Simulation summary

crystal  symmetry  measured  method  result
RbHoSe2  R-3m  -  r2SCAN+rVV10 shifted to the HSE06 gap  n(E ⊥ c) at 589 nm 2.43; refractive index n in the crystallographic c direction at λ = 589 nm 2.30
Ni3BrCl7  Cm  -  HSE  calculated energy band gap 0.27 eV
MgIn6Ga8  R-3  -  r²SCAN  minimum Ga–Ga interatomic distance 2.58 Å; NN Mg–Ga separation 2.81 Å; NN In–Ga separation 2.99 Å
Ti₃Se  I4̄  -  r²SCAN  elastic stiffness C11 217 GPa; elastic stiffness C12 105 GPa; elastic stiffness C13 82.9 GPa; elastic stiffness C33 250 GPa; elastic stiffness C44 54.0 GPa; elastic stiffness C66 73.4 GPa
C17H19NO2  P-1  -  r2SCAN+rVV10  calculated energy band gap 2.74 eV
B2 rubidium bromide  -  RbBr (Fm-3m): cohesive energy = 139.3 kcal/mol; RbBr (cubic, Fm-3m): density = 3.35 g/cm³ (298 K)  r2SCAN+rVV10  energy above hull (E_hull) 0.0 meV/atom; cohesive energy per atom 3.14 eV atom⁻¹; crystal density 4.06 g cm⁻³
LiSiH₆I  P1  -  r2SCAN+rVV10  hole density-of-states effective mass 17 mₑ; hole effective density of states (Nv) at 300 K 1.8e+21 cm^-3; E(VB) − E(VB−1) 0.00 eV
Ca₂Ni₃ZnP₄  P4̄m2  -  r²SCAN  E_form -0.82 eV atom⁻¹
SrCaHf2O6  Imm2  -  r²SCAN  elastic stiffness C44 86.8 GPa; elastic stiffness C55 75.5 GPa; elastic stiffness C66 87.3 GPa
Ni₂Ga₂Si  P3̄m1  -  r²SCAN  K0 159 GPa
NdAu₂Ge₂  I4/mmm  -  r²SCAN  absorptive part ε2 of the interband dielectric function averaged from 800 to 2500 nm 25
Ti2Cu4Zn  Immm  -  r²SCAN  imaginary dielectric function ε2 (interband only) at 3 eV 11; imaginary dielectric function ε2 (interband only) at 5 eV 7.2